the gas-phase reaction Ir(Me-amd)(C2H4)2 → Ir(C2H4)2 + Me-amd, Me-amd: N,N'-dimethylacetamidinato / PBE0-D3(BJ) / min. d(Ir-N) to the dissociating ligand, reactant structure: 2.064 Å / maximum Ir-N distance to the leaving ligand in the reactant: 2.071 Å / total Wiberg-Mayer bond order to the leaving ligand: 0.88 / QTAIM charge of the leaving ligand in the reactant: -0.42 e / ΔE_elec for dissociation into unrelaxed fragments: 509 kJ mol⁻¹